Simulation summary

With DFT (r2SCAN), we obtain for ZrVW4 (space group F-43m) (on the lattice of ZrNbW4) an electrical resistivity at 300 K of 20.8 micro-ohm cm. With DFT (PBEsol), we obtain for BaGa5 (space group P6/mmm) an electrical resistivity at 300 K of 38.4 micro-ohm cm. Calculations on monoclinic Nb$_{2}$TaVC$_{2}$ (space group Cm) with DFT (PBEsol) yield an electrical resistivity at 300 K of 23.2 micro-ohm cm. Calculations on La2CCl (space group R-3m) with DFT (r2SCAN) yield an electrical resistivity at 300 K of 46.6 micro-ohm cm. With DFT (PBEsol), we obtain for tetragonal Ti$_{2}$Ru$_{3}$IrAl$_{2}$ (space group I$\bar{4}$m2) an electrical resistivity at 300 K of 16.0 micro-ohm cm. Calculations on orthorhombic CoPt$_{3}$Si$_{8}$ (space group Cmmm) with DFT (PBEsol) yield an electrical resistivity at 300 K of 12.6 micro-ohm cm. With DFT (PBEsol), we obtain for hexagonal NbPd$_{3}$ (space group P6$_{3}$/mmc) an electrical resistivity at 300 K of 23.9 micro-ohm cm. With DFT (r2SCAN), we obtain for cubic NbMo$_{7}$ (space group Im$\bar{3}$m) an electrical resistivity at 300 K of 4.9 micro-ohm cm. With DFT (PBEsol), we obtain for tetragonal SrIr$_{2}$Si$_{2}$ (space group I4/mmm) an electrical resistivity at 300 K of 14.6 micro-ohm cm. With DFT (PBEsol), we obtain for trigonal ZrMoN$_{2}$ (space group P312) an electrical resistivity at 300 K of 64.7 micro-ohm cm. Calculations on MoRuRhPt (space group Pmmm) with DFT (PBEsol) yield an electrical resistivity at 300 K of 18.8 micro-ohm cm. With DFT (PBEsol), we obtain for TiNb2Ru5Al2 (space group P4/mmm) an electrical resistivity at 300 K of 15.6 micro-ohm cm. Calculations on LaPd2Ga (space group P63/mmc) with DFT (r2SCAN) yield an electrical resistivity at 300 K of 21.8 micro-ohm cm. With DFT (r2SCAN), we obtain for orthorhombic LaIn (space group Imma) an electrical resistivity at 300 K of 28.6 micro-ohm cm. Calculations on Ti2TaMo3 (space group P2/m) with DFT (PBEsol) yield an electrical resistivity at 300 K of 22.4 micro-ohm cm. With DFT (PBEsol), we obtain for TiAl2Si (space group Cmcm) an electrical resistivity at 300 K of 33.9 micro-ohm cm.